[harmonic transition-state theory on rev-vdW-DF2] reaction O2* → 2 O* on Ru(10-15) precovered with 2.2 tmm per nm², 1.35 nm² cell, tmm: trimethylenemethane (remark: this method missed its lab check on clean surfaces' barriers; the layer rearranges into a lower form than its reference; counts from the reactant's rearranged layer; the search may have missed a lower arrangement of the layer; no saddle was found on the path): log10 of the reverse rate coefficient in s⁻¹ per surface site at 300 °C, for unit coverages of the reacting species = -17.7
[harmonic transition-state theory on optB88-vdW//rev-vdW-DF2] surface reaction CH3OH(ads) + F(ads) → CH3O(ads) + HF(ads) on Rh(111) bearing 9.9 preadsorbed F per nm², 1.01 nm² of surface per periodic cell (remark: the same calculation in rev-vdW-DF2 missed its lab check on clean surfaces' barriers; an adsorbed state may be short-lived): log10 of the reverse rate coefficient in s⁻¹ per surface site at 300 °C, for unit coverages of the reacting species = 3.2